| Formula | System | Theory | Remark | Average defect-induced change in the initial-state O 1s binding energy of the same atoms [eV] |
|---|---|---|---|---|
| low-density a-InGaZnO4 (ρ = 5.24 g/cm³) | 11 non-hydroxyl O atoms (those within 4 Å of the defect) at interstitial H (charge -1; as a hydroxyl; nearest metals In at 2.4 Å, In at 2.5 Å, Zn at 2.6 Å, Zn at 2.8 Å and Ga at 3.1 Å) | r2SCAN | not checked against measurements; a learned potential made the glass; metals trap two of the electrons, and in HSE06 such forms are almost never as stable as charge +1; includes a lasting rearrangement of the glass; without the cell's charged background, about 0.2 eV higher per unit of positive charge | -0.23 |